Formula; Space group; Theory; Result
ordered Sr0.75Ca0.25Se2; No. 3; HSE06; theoretical smallest valence-to-conduction band gap at the same k-point 1.473 eV
ordered Al0.5Sc0.5N; No. 12; r2SCAN; "a-axis lattice constant 15.76 Å; b 3.033 Å; unit-cell parameter c 5.286 Å; crystallographic density Dx 4.173 g/cm^3; mean nearest-neighbor separation 2.106 Å; conventional unit cell angle β 109.2 °"